DFT results

We ran DFT (LDA) on Cr4Te5Se3 (R3) (remark: doubtful: it includes the strain energy of another functional's geometry) and found that its alloy formation enthalpy from the Pa-3 parent compounds CrSe2 and CrTe2 is 32.13 meV atom⁻¹.
When Cr4Te3Se5 (R3) is calculated with DFT-PBEsol, the alloy formation enthalpy from the Pa-3 parent compounds CrSe2 and CrTe2 is 18.17 meV atom⁻¹, the Poisson's ratio (Voigt–Reuss–Hill average) is 0.242, the longitudinal wave speed cL in a polycrystal is 4.674 km s⁻¹, the transverse acoustic velocity vT in polycrystalline form is 2.725 km s⁻¹ and the Debye characteristic temperature from elastic data is 333.5 K.